DFT results

At the HSE06 hybrid DFT level, the carbon–vacancy complex (C_N–V_N) in h-BN (No. 194) (at the measured lattice, charge +1, spin 1/2, about Cs symmetry, nucleus: N with 3 B at 1.44 to 1.45 Å, 2.58 Å from the atom with the most spin) shows a spin-up minus spin-down p occupation in the atom's PAW sphere of 0.018 electrons.
According to HSE06 hybrid DFT, the lanthanum–oxygen complex (La_Al–Oᵢ) in α-Al₂O₃ (charge +1, spin 1/2, about C1 symmetry, nucleus: O with 3 Al at 1.81 to 1.93 Å and 1 La at 2.16 Å, 2.4 Å from the atom with the most spin) has a spin-up minus spin-down p occupation in the atom's PAW sphere of 0.017 electrons.